Simulation summary

GaN, complex formed by a lithium-on-gallium substitution and a nitrogen vacancy, net magnetization 0 μB (q = +1), 1 μB (q = 0); HISS (remark: one charge is never the lowest (negative U); from an extrapolated curve; such barriers missed their lab check, and real ones can be far lower); classical capture barrier from the configuration-coordinate curves (electron capture at charge +1): 0.30 eV
α-quartz SiO₂ in P3₂21, No. 154, complex formed by a phosphorus-on-silicon substitution and an oxygen vacancy, μ_tot(q = +3) = 0 μB, μ_tot(q = +2) = 1 μB, q = +3 in a metastable atomic configuration; hybrid DFT (HSE06) (remark: the pair isn't bound at some charges; an unsure charge correction; the carrier changes its orbital on the way; such barriers missed their lab check, and real ones can be far lower); classical capture barrier from the configuration-coordinate curves (hole capture at charge +2): 0.59 eV
β-Si₃N₄, oxygen-on-nitrogen substitution, N sublattice position coordinated by 3 Si atoms, mean separation 1.73 Å, total spin magnetization 0 μB (charge state +1), 1 μB (charge state 0); DD-r2SCAN (remark: one charge is never the lowest (negative U); one vibration describes it poorly; such barriers missed their lab check, and real ones can be far lower); classical capture barrier from the configuration-coordinate curves (hole capture at charge 0): 1.26 eV
beta-Ga₂O₃ in C2/m, No. 12, complex formed by an oxygen vacancy and the hydrogen interstitial, on O bonded to 3 Ga at 1.91 Å on average, magnetization 0 μB per cell at charge +3 and 1 μB per cell at charge +2, not the lowest-energy form at charge +3; DFT (r2SCAN) (remark: it has rearranged away from the named sites; one charge is never the lowest (negative U); the pair isn't bound at some charges; one vibration describes it poorly; from an extrapolated curve; such barriers missed their lab check, and real ones can be far lower); classical capture barrier from the configuration-coordinate curves (electron capture at charge +3): 0.00 eV; Marcus capture barrier (electron capture at charge +3): 0.00 eV
baddeleyite-type HfO₂, arsenic-on-hafnium substitution, net magnetization 1 μB (q = -4), 0 μB (q = -5); HISS (remark: it has rearranged away from the named sites; one charge is never the lowest (negative U); an unsure charge correction; such barriers missed their lab check, and real ones can be far lower); classical capture barrier from the configuration-coordinate curves (electron capture at charge -4): 0.04 eV; Marcus capture barrier (electron capture at charge -4): 0.04 eV
Si, complex formed by a substitutional silver atom and the hydrogen interstitial, net magnetization 2 μB (q = 0), 1 μB (q = -1); DD-r2SCAN (remark: the spin is unsure; from an extrapolated curve; such barriers missed their lab check, and real ones can be far lower); classical capture barrier from the configuration-coordinate curves (electron capture at charge 0): 0.19 eV; classical capture barrier from the configuration-coordinate curves (hole capture at charge -1): 0.93 eV
InGaZnO₄ in P2/m, No. 10, antisite zinc on the gallium sublattice, cation-ordered cell, M = 1 μB at charge 0, M = 0 μB at charge -1; HISS (remark: from an extrapolated curve; such barriers missed their lab check, and real ones can be far lower); classical capture barrier from the configuration-coordinate curves (hole capture at charge -1): 0.00 eV
α-Al₂O₃, cobalt interstitial, μ_tot(q = +3) = 2 μB, μ_tot(q = +2) = 3 μB, q = +3 in a metastable atomic configuration; HISS (remark: a lower electronic state was found; such barriers missed their lab check, and real ones can be far lower); classical capture barrier from the configuration-coordinate curves (hole capture at charge +2): 0.00 eV; Marcus capture barrier (hole capture at charge +2): 0.00 eV
zinc-blende Si₀.₅Ge₀.₅, complex formed by a silicon vacancy and the fluorine interstitial, atomically ordered alloy, net magnetization 1 μB/cell (q = 0), 2 μB/cell (q = -1); HISS (remark: the same atoms are lower as another defect; the spin is unsure; from an extrapolated curve; such barriers missed their lab check, and real ones can be far lower); classical capture barrier from the configuration-coordinate curves (hole capture at charge -1): 0.96 eV
ZnO, nitrogen-on-oxygen substitution, net magnetization 1 μB (q = 0), 0 μB (q = -1); DD-r2SCAN (remark: this level is far from its measurements; such barriers missed their lab check, and real ones can be far lower); classical capture barrier from the configuration-coordinate curves (electron capture at charge 0): 0.07 eV; Marcus capture barrier (electron capture at charge 0): 0.11 eV; Marcus capture barrier (hole capture at charge -1): 0.39 eV
baddeleyite (ZrO₂), ruthenium-on-zirconium substitution, net magnetization 2 μB (q = 0), 1 μB (q = -1); HISS (remark: the host also self-traps holes; from an extrapolated curve; such barriers missed their lab check, and real ones can be far lower); classical capture barrier from the configuration-coordinate curves (hole capture at charge -1): 1.42 eV
4H-SiC, hydrogen interstitial, net magnetization 0 μB (q = +1), 1 μB (q = 0); DFT (r2SCAN) (remark: a lower electronic state was found; one charge is never the lowest (negative U); one vibration describes it poorly; such barriers missed their lab check, and real ones can be far lower); classical capture barrier from the configuration-coordinate curves (hole capture at charge 0): 0.12 eV
HfSiO4 in I41/amd, vacancy of Hf, net spin 0 μB at charge 0 and 1 μB at charge -1; DFT (r2SCAN) (remark: one charge is never the lowest (negative U); the carrier changes its orbital on the way; one vibration describes it poorly; from an extrapolated curve; such barriers missed their lab check, and real ones can be far lower); classical capture barrier from the configuration-coordinate curves (hole capture at charge -1): 0.10 eV